LAK on r²SCAN geometries predicts that an O atom (bonded to 2 In and 2 Zn; 2.84 Å from the defect) at an O vacancy (charge +2; the missing O was bonded to 2 Ga and 1 Zn; nearest metals Ga at 2.1 Å, Ga at 2.7 Å, Zn at 2.7 Å, Ga at 3.4 Å and Zn at 3.9 Å) in amorphous InGaZnO4 quenched at 270 K/ps (remark: such values missed their lab check; a learned potential made the glass) has an electric quadrupole coupling constant C_Q of the O-17 nucleus of 2.33 MHz.